When an O atom (bonded to 1 Ga and 2 Zn; 2.82 Å from the defect) at interstitial H (charge +1; as a hydroxyl; nearest metals Zn at 2.4 Å, Zn at 2.4 Å, Zn at 2.4 Å, Zn at 2.6 Å and In at 2.7 Å) in amorphous In-Ga-Zn oxide (In:Ga:Zn = 1:1:4) is calculated with r²SCAN (remark: such values missed their lab check; a learned potential made the glass; includes a lasting rearrangement of the glass), the C_Q (e²qQ/h) of ¹⁷O is 4.83 MHz and the quadrupole asymmetry parameter η is 0.50.
When H3PO4-induced splitting of Si(OSiH3)(OH)F-OSiH3 (SiO2 model cluster) at its Si–O bond with H3O⁺ as co-reactant under aqueous conditions (with 3 extra water molecules treated explicitly, 1 mol L⁻¹ preassembled etchant, via an associative pathway) is calculated with r2SCAN-D4/SMD//B3LYP-D4 (remark: this method missed its lab check; the change with temperature is unreliable), the log10 of the Eyring rate constant per bond (s⁻¹) at 80 °C and 1 M preassociated etchant is 1.2 and the log10 of the Eyring rate constant per bond (s⁻¹) at 160 °C and 1 M preassociated etchant is 1.3.